Computed values

A Ga atom (neighbours O at 1.85, 1.87, 2.00 and 2.30 Å; H at 1.58 Å; nearest metal Ga at 3.00 Å; 1.58 Å from the defect) at an O vacancy holding two H (charge 0; as two H on metals; the missing O was bonded to 3 Ga; nearest metals Ga at 1.8 Å, Ga at 1.9 Å, Ga at 2.0 Å, Ga at 2.8 Å and Ga at 3.2 Å) in amorphous-phase Ga2O3 was studied in HSE06 on r2SCAN geometries (remark: such values missed their lab check; a learned potential made the glass), where its ⁷¹Ga quadrupole coupling constant (C_Q) equals 39.4 MHz and its electric-field-gradient (EFG) asymmetry η equals 0.49.
SiH3SiH2SiH2 on Si-terminated CoSi2(111) with 1.3 iPr-amd nm⁻² preadsorbed (1.49 nm² cell, iPr-amd: N,N'-diisopropylacetamidinate) was studied in RPBE//rev-vdW-DF2 (remark: the same calculation in rev-vdW-DF2 missed its lab check on clean surfaces; a pose with a barely broken bond is lower; an adsorbed state may be short-lived; the clean surface was searched harder than the layer; the clean surface's cell may differ in width), where its change in adsorbate binding energy from the clean surface (positive = weakened, negative = strengthened) equals 1.20 eV.